DFT results

With SevenNet-0 (machine-learned potential), we obtain for Ti$_5$MoCo$_4$ (P4/mmm) (+0.75% biaxial strain in the (001) plane) a volume of 13.8 Å³ per atom.

Calculations on Nb$_3$Cu (Pm$\bar{3}$n) with r2SCAN yield a density of states within about 0.2 eV of the Fermi level of 1.342 states/eV per atom, a shear modulus (Hill average) of 68.31 GPa, a Young's modulus (Hill average) of 181.6 GPa, an elastic constant C11 of 311.6 GPa, an elastic constant C12 of 109.9 GPa and an elastic constant C44 of 52.39 GPa.

Calculations on Cu$_3$GeO$_4$ (I$\bar{4}$2m) with r²SCAN+rVV10 yield a density of states within about 0.2 eV of the Fermi level of 0.563 states/eV per atom, a spin polarisation near the Fermi level of -96.10 % and a largest spin moment on one atom of 0.327 μB.

With PBEsol, we obtain for MnFe$_5$CoGe (P2/m) (+1% biaxial strain in the (100) plane) a volume of 11.3 Å³ per atom.